First-principles data

B3LYP predicts that Bi2Sb2SeTe5 (P2/m) has a median energy of the optical transitions of 2.664 eV.
HSE06 predicts that CsKS (Pnma, #62) has a median energy of the optical transitions of 6.960 eV.
PBEsol gives Bi2GeO5 (Cmc21, #36) a median energy of the optical transitions of 6.505 eV.
r2SCAN predicts that ordered Ga0.4Al0.6P (Cm, #8) has a median energy of the optical transitions of 5.109 eV.
CAM-B3LYP gives Na2Sb2SeS3 (Pm, #6) a median energy of the optical transitions of 6.884 eV.
PBEsol+D3 gives Zn2SnSe4 (P-42m, #111) a median energy of the optical transitions of 4.407 eV.
DD-RSH-CAM gives Cs2MgZnAg2S4 (C222) a median energy of the optical transitions of 7.930 eV.
HSE06 gives Sc2CrO6 (I-42m) a median energy of the optical transitions of 7.331 eV.